{"compound": "CuZn2P2O8", "space_group": "P-1", "method": "GGA-PBEsol", "remark": "without LO-TO splitting", "top zone-centre optical mode [cm^-1]": 1068}